Computed values

Compound; Space group; System; Theory; Remark; Result
BaSrBiTaO₆; Cm; -; r²SCAN+D3(BJ); -; mean electron mass 0.63 electron masses
TiAs; P6̄m2; -; PBEsol; -; net moment 0.4 μB per atom
Sr₂F₂ClBr; P4mm; -; PET-MAD-S 1.6 (machine-learned potential); -; "shear modulus (Hill average) 23.73 GPa; Young's modulus (Hill average) 60.48 GPa; elastic constant C11 87.72 GPa; elastic constant C12 29.03 GPa; elastic constant C13 34.52 GPa; elastic constant C33 47.28 GPa"
NaBO₂; Cmc2₁; -1.5% uniaxial strain along [010]; PBEsol; without LO-TO splitting; top optical phonon 1443 cm⁻¹